compound & method & remark & result \\
\hline
B transport along the (10-11)/[1-210] symmetric tilt grain boundary in hexagonal close-packed Ru & RPBE & the same calculation in r2SCAN missed its lab check & activation energy Q for diffusion parallel to [1-210], incl. any defect formation 1.07 eV; activation energy Q for diffusion parallel to [10-1-2], incl. any defect formation 1.98 eV; activation energy in the easiest direction minus the bulk value -0.59 eV; ΔQ + E$_{seg}$ for the direction of lowest activation energy, with ΔQ = Q$_{gb}$ − Q$_{bulk}$ -1.06 eV \\
C diffusion along the Σ3(111)[1-10] symmetric tilt GB in fcc Cu & DFT (PBEsol) & the same calculation in r2SCAN missed its lab check & activation energy Q for diffusion parallel to [1-10], incl. any defect formation 1.01 eV; activation energy Q for diffusion parallel to [11-2], incl. any defect formation 1.01 eV; activation energy in the easiest direction minus the bulk value -0.19 eV; ΔQ + E$_{seg}$ for the direction of lowest activation energy, with ΔQ = Q$_{gb}$ − Q$_{bulk}$ -0.23 eV \\